[transition-state theory on HSE06-D3(BJ)//r²SCAN+rVV10] amorphous SiO₂ with 4.1 OH/nm², reaction [C2H3O2]* + HfI4 → I* + [C2H3O2]HfI3 at a full inhibitor layer of acetic acid (bound by AcOH + OH* → C2H3O2* + H2O; 3.4 per nm²), less one molecule per cell,, in-plane cell area 1.45 nm², pressure of the gas 10 Pa (remark: not checked against measurements; one patch of a glass that a learned potential made; the slab has a lower form; with estimated vibrations): log10 of the rate constant of the reaction from the adsorbed state in s⁻¹ (250 °C) = -3.9
[transition-state theory on rev-vdW-DF2//r²SCAN+rVV10] amorphous Si3N4 with 4.3 NH2 and 4.3 NH per nm², reaction [C2H3O2]* + MoO2(acac)2 → acac* + [C2H3O2]MoO2(acac) (MoO2(acac)2 = bis(acetylacetonato)dioxomolybdenum) at a full inhibitor layer of acetic acid (bound by AcOH + NH2* → C2H3O2* + NH3; 4.3 per nm²), less one molecule per cell,, 1.16 nm² cell, gas at 10 Pa (remark: not checked against measurements; a higher saddle may lie on the way; a structure isn't fully relaxed; crowded by its periodic images; from a constrained structure, not a true saddle; its edge-sharing tetrahedra may be unusually reactive; one patch of a glass that a learned potential made; the slab has a lower form; with estimated vibrations): log10 of the rate constant of the reaction from the adsorbed state in s⁻¹ (250 °C) = -21.0